Computed values

r2SCAN+rVV10 run on clean (110) surface of tungsten, HfI4 adsorbed on a full inhibitor layer of aniline (bound by aniline → C6H6N* + ½ H2; 2.0 per nm²), in-plane cell area 1.48 nm² (remark: the inhibitors move aside, over an unknown barrier) finished: shortest hafnium–tungsten distance, from the molecule to the surface = 3.01 Å, shortest iodine–tungsten distance, from the molecule to the surface = 2.75 Å, closest Hf···N contact, Hf of the molecule to N of an inhibitor = 2.16 Å, Δz of the precursor's Hf from the undisturbed layer's top heavy atom, positive above it = 0.2 Å, net molecular charge in the adsorbed state (Bader partitioning) = -0.26 e
B3LYP-D4/C-PCM run on intermediate in the aqueous cleavage of the Ge-Ge bond of GeH2(GeH3)-GeH3 (a cluster model of germanium) by OH⁻ with N(CH3)4⁺, 3 further explicit waters, etchant at 1 mol/L, its parts already together, direct path with no adduct; at this point: with the bond broken and a new group on the center finished: Ge–Ge distance to the leaving group = 4.400 Å, Ge-O bond length (entering group) = 1.838 Å, entering group–reaction centre–leaving group bond angle = 44 degrees
hybrid DFT (HSE06) run on monoclinic HfO2 (P21/c), C on O's site next to N on O's site, charge 0, spin 1/2, on the O site with 4 Hf at a mean 2.20 Å and the O site with 3 Hf at a mean 2.08 Å, about C1 symmetry, nucleus: N with 1 C at 1.46 Å and 4 Hf at 2.09 to 2.55 Å, part of the defect, 1.46 Å from the atom with the most spin (remark: this charge is never the stable one) finished: ¹⁴N A-tensor eigenvalue of smallest magnitude = -4.54 MHz, intermediate-magnitude principal value of the ¹⁴N hyperfine tensor = -4.63 MHz, ¹⁴N hyperfine A-tensor eigenvalue with the largest absolute value = 18.5 MHz, core spin-polarisation contribution to the ¹⁴N Fermi contact term = -7.17 MHz
ωB97M-V without VV10//ωB97X-D3(BJ) run on gaseous SiMe3(NCO), name: (isocyanato)trimethylsilane finished: dipole moment = 3.19 D
RPBE//rev-vdW-DF2 run on the reaction C2H5* → C2H4* + H* on Al/Ni-terminated NiAl(110) (remark: not checked against measurements) finished: surface reaction energy ΔE, each adsorbate in its own cell = 0.27 eV
DFT-PBEsol run on pseudomorphic V on bare c-TaN(100) (remark: the same calculation in r2SCAN+rVV10 missed its lab check on wetting; depends on the slab's thickness, as the crystal is unstable; a soft, vacancy-free slab, unlike the real crystal; the slab's layers can slide, which moves energies by 0.2 eV) finished: film growth energy per atom for ML 1 with unstrained bulk metal as the reference (negative sign = wetting) = 0.65 eV, formation energy per atom of monolayer 2 relative to the unstrained bulk metal = -0.64 eV, change in surface energy on adding the first monolayer, relative to the bulk metal = 1.08 J m-2
HSE06 on r2SCAN geometries run on InGaZnO4 (amorphous, low density, 5.24 g/cm³), Ga atom (bonded to 4 O; 3.59 Å from the defect) at interstitial H (charge -1; as a hydroxyl; nearest metals Zn at 2.4 Å, Zn at 2.4 Å, Ga at 2.6 Å, In at 2.9 Å and In at 3.5 Å) (remark: such values missed their lab check; a learned potential made the glass; it may ionize in a larger cell; metals trap two of the electrons, and in HSE06 such forms are almost never as stable as charge +1) finished: ⁷¹Ga C_Q = 22.2 MHz
ωB97M-V/SMD//B3LYP-D4 with 12 explicit outer waters plus a DLPNO-CCSD(T) correction found without them run on inner-sphere complexation of [TiF2(H2O)4]²⁺ with F⁻ in water to give [TiF3(H2O)3]⁺ and H2O (remark: the same calculation in ωB97M-V/SMD missed its lab check; the method's mean absolute error on like measurements is 2.3 log units) finished: decadic logarithm of the complexation constant at 25 °C = 8.4